According to r2SCAN, the 121Sb Mössbauer spectrum of TiEuSbO6 [No. 149] has an isomer shift against InSb (Sb) of 8.20 mm/s, a quadrupole coupling (Sb) of -1.08 mm/s, a field gradient Vzz (Sb) of 2.46 ×10²¹ V/m² and a field gradient's asymmetry (Sb) of 0.00.

At the r2SCAN+rVV10 level, the 121Sb Mössbauer spectrum of Sr4SbNTe [No. 63] shows an isomer shift against InSb (Sb) of 1.60 mm/s, a quadrupole coupling (Sb) of 3.09 mm/s, a field gradient Vzz (Sb) of -7.06 ×10²¹ V/m² and a field gradient's asymmetry (Sb) of 0.12.

At the r2SCAN+rVV10 level, the 121Sb Mössbauer spectrum of Ag2SbTe3 [No. 71] shows an isomer shift against InSb (Sb) of -4.26 mm/s, a quadrupole coupling (Sb) of 2.44 mm/s, a field gradient Vzz (Sb) of -5.57 ×10²¹ V/m² and a field gradient's asymmetry (Sb) of 0.11.

At the r2SCAN+rVV10 level, the 121Sb Mössbauer spectrum of MnK2Sb2Se6 [No. 12] shows an isomer shift against InSb (Sb) of -6.09 mm/s, a quadrupole coupling (Sb) of -0.34 mm/s, a field gradient Vzz (Sb) of 0.78 ×10²¹ V/m² and a field gradient's asymmetry (Sb) of 0.32.

At the r2SCAN level, the 121Sb Mössbauer spectrum of AuSb [Fm-3m] shows an isomer shift against InSb (Sb) of -2.02 mm/s and a quadrupole coupling (Sb) of 0.00 mm/s.

At the r2SCAN level, the 121Sb Mössbauer spectrum of ZnLiSb [No. 216] shows an isomer shift against InSb (Sb) of 1.51 mm/s and a quadrupole coupling (Sb) of 0.00 mm/s.

According to r2SCAN+rVV10, the 121Sb Mössbauer spectrum of Sn3Sb2Se6 [P-3] has an isomer shift against InSb (Sb) of -4.66 mm/s, a quadrupole coupling (Sb) of 7.96 mm/s, a field gradient Vzz (Sb) of -18.2 ×10²¹ V/m² and a field gradient's asymmetry (Sb) of 0.00.

At the r2SCAN level, the 121Sb Mössbauer spectrum of RbSbB2O6 [Cc] shows an isomer shift against InSb (Sb) of 9.11 mm/s, a quadrupole coupling (Sb) of 3.04 mm/s, a field gradient Vzz (Sb) of -6.92 ×10²¹ V/m² and a field gradient's asymmetry (Sb) of 0.85.

At the r2SCAN level, the 121Sb Mössbauer spectrum of Ti2SbN [P63/mmc] shows an isomer shift against InSb (Sb) of 0.23 mm/s, a quadrupole coupling (Sb) of 9.55 mm/s, a field gradient Vzz (Sb) of -21.8 ×10²¹ V/m² and a field gradient's asymmetry (Sb) of 0.00.

At the r2SCAN level, the 121Sb Mössbauer spectrum of TiGaSbO6 [No. 102] shows an isomer shift against InSb (Sb) of 8.33 mm/s, a quadrupole coupling (Sb) of 1.97 mm/s, a field gradient Vzz (Sb) of -4.50 ×10²¹ V/m² and a field gradient's asymmetry (Sb) of 0.20.

At the r2SCAN level, the 121Sb Mössbauer spectrum of WHf6Sb2 [No. 189] shows an isomer shift against InSb (Sb) of 2.34 mm/s, a quadrupole coupling (Sb) of 0.42 mm/s, a field gradient Vzz (Sb) of -0.96 ×10²¹ V/m² and a field gradient's asymmetry (Sb) of 0.00.

According to r2SCAN+rVV10, the 121Sb Mössbauer spectrum of Cs3PuSb2Te6 [C2/m] has an isomer shift against InSb (Sb) of -7.21 mm/s, a quadrupole coupling (Sb) of 0.88 mm/s, a field gradient Vzz (Sb) of -2.01 ×10²¹ V/m² and a field gradient's asymmetry (Sb) of 0.17.

At the r2SCAN level, the 121Sb Mössbauer spectrum of Co5SbO8 [C2/c] shows an isomer shift against InSb (Sb) of 6.89 mm/s, a quadrupole coupling (Sb) of 0.69 mm/s, a field gradient Vzz (Sb) of -1.57 ×10²¹ V/m² and a field gradient's asymmetry (Sb) of 0.53.

At the r2SCAN+rVV10 level, the 121Sb Mössbauer spectrum of B1 ThSb shows an isomer shift against InSb (Sb) of 1.44 mm/s and a quadrupole coupling (Sb) of 0.00 mm/s.

According to r2SCAN+rVV10, the 121Sb Mössbauer spectrum of K2NaGaSb2 [Ibam] has an isomer shift against InSb (Sb) of 0.66 mm/s, a quadrupole coupling (Sb) of 10.34 mm/s, a field gradient Vzz (Sb) of -23.6 ×10²¹ V/m² and a field gradient's asymmetry (Sb) of 0.28.

According to r2SCAN, the 121Sb Mössbauer spectrum of GaZr6Sb2 [No. 189] has an isomer shift against InSb (Sb) of 2.24 mm/s, a quadrupole coupling (Sb) of -1.45 mm/s, a field gradient Vzz (Sb) of 3.32 ×10²¹ V/m² and a field gradient's asymmetry (Sb) of 0.00.